Calculations on Hf2Ni12P7 (space group P-6) with PBE yield a cell length a of 8.984 Å and a cell length c of 3.569 Å.